DFT results

ScLaNi₄ intermetallic (#216) by r2SCAN+rVV10 → volume 14.7 Å³ per atom
In₆P₃AsSb₂ (#156), uniaxially strained by -0.5% along [11̄00] by PET-OMat-S (machine-learned potential) → volume 30.2 Å³ per atom
Mg₂PdAuAl intermetallic (#15) by OFR2 → volume 17.7 Å³ per atom
indium gallium arsenide (InGaAs₂) (#129) by HSE06 → volume 22.2 Å³ per atom